First-principles data

When Zr-O bond breaking by H3PO4(aq) in ZrO2 modeled as a Zr(OH)3-OZr(OH)3 cluster (plus 3 explicit H2O, etchant conc. 1 M, route beginning with attachment of the incoming group to the metal) is calculated with LC-ωPBE-D3(BJ)/SMD//B3LYP-D4 (remark: this method missed its lab check; the metal has fewer neighbors than in many solids, so may react far more easily than its film; the metal may hold too few waters; ωB97M-V's barriers on metals are below measured ones; forms with a further bridge, which can be much lower, were left out), the activation free energy at 25 °C (largest rise from the reactants or any earlier minimum, on or off the pathway) is 55.0 kJ mol⁻¹ and the log10(k_Eyring/s⁻¹) per bond at 25 °C with 1 mol/L etchant is 3.2. We ran r2SCAN+rVV10 on a shorted capacitor of wurtzite AlN (0001) between Ru(0001) electrodes (16 cation planes thick, hcp Ru strained to fit the film, abrupt single-domain model) (remark: not checked against measurements) and found that its min. principal electrode strain for lattice matching to the film (tensile > 0) is -0.5 % and its major principal strain imposed on the electrode to fit the film (positive in tension) is -0.5 %. We ran r2SCAN+rVV10 on Zn in an interstitial position (Zn_i) in Bi3SbTe6 (R-3m, #166) (alloy with an ordered atomic arrangement) and found that its Bader charge on Zn for defect charge state q = +2 is 0.55 e and its Bader charge on Zn for defect charge state q = 0 is 0.44 e. We ran DFT (PBEsol) on the band of the Si-O stretch of OH bonded to Si (mixed with the bend of OH bonded to Si; motion of the slab's own bonds; one mode per cell) at the reacting site before the step Hf-O-H* + Zr(NMe2)4 → Hf-O-Zr(NMe2)3* + HNMe2 (earlier: HfCl4 binds at O-H and loses Cl as HCl, then H2O replaces the grafted group's Cl with OH, releasing HCl (three times)) on hydroxylated α-cristobalite SiO2(101) (single silanols, 4.9 OH/nm²) (lateral cell size 1.6 nm²) (remark: not checked against measurements) and found that its IIR per cell (E ⊥ surface) is 35 km/mol. We ran r2SCAN+rVV10 on layered hexagonal AlN co-doped with 25 cat% Mg and 25 cat% Sn, held flat (stress-free, Al24Mg12Sn12N48 SQS supercell, one configuration) and found that its N effective coordination number is 4.3 and its mean bond length at N sites is 2.026 Å. When fcc Al Σ5 (210)[001] symmetric tilt grain boundary with H segregant (at interstitial sites, 5.61 atoms nm⁻² of solute) is calculated with LAK + Landauer transport (remark: the same calculation in r2SCAN missed its lab check on pure metals' clean boundaries; the solute changed the boundary's structure; may not be converged), the solute contribution to the specific grain boundary resistance is 0.153 fΩ m², the resistance–area product (RA) is 0.603 fΩ m², the mean electron reflection probability is 45.5 % and the Landauer conductance per unit area is 0.7550 ×10¹⁵ S/m². When an O atom (bonded to 1 Ga and 2 Zn; 2.80 Å from the defect) at interstitial H (charge -1; as a hydroxyl; nearest metals Zn at 2.3 Å, Zn at 2.4 Å, Zn at 2.6 Å, Zn at 2.7 Å and Ga at 3.0 Å) in amorphous gallium zinc oxide with an atomic Ga:Zn ratio of 1:2 is calculated with LAK on r2SCAN geometries (remark: such values missed their lab check; a learned potential made the glass; metals trap two of the electrons, and in HSE06 such forms are almost never as stable as charge +1; includes a lasting rearrangement of the glass), the ¹⁷O C_Q is 5.26 MHz. When a Ga atom (bonded to 4 O; 3.09 Å from the defect) at interstitial H (charge +1; as a hydroxyl; nearest metals Zn at 2.3 Å, Ga at 2.5 Å, Ga at 2.6 Å, Zn at 2.7 Å and Ga at 3.1 Å) in amorphous phase of In-Ga-Zn-O with 1:3:6 cation stoichiometry is calculated with DFT (r2SCAN) (remark: not checked against measurements; a learned potential made the glass; without the cell's charged background, about 0.2 eV higher per unit of positive charge; with the core hole its sign may differ), the Ga 1s BE shift (initial state only) vs. mean Ga BE of the defect-free film is 0.34 eV and the initial-state ΔBE(Ga 1s) vs. the same atom without the defect is 0.19 eV.